Computed values

ωB97M-V/SMD//B3LYP-D4 predicts that the intermediate in the aqueous cleavage of the Si-H bond of Si(OSiH3)(SiH3)2-H (a cluster model of silicon's native oxide) by HF (3 further explicit waters, etchant at 1 mol/L, associative path; at this point: adduct) has a Si(central)–H(leaving) Wiberg index of 0.89, a partial charge on the central Si from IAO population analysis of 0.76 e, an IAO charge on the leaving H of -0.17 e and a bond order (Wiberg) of the new Si–F linkage of 0.41.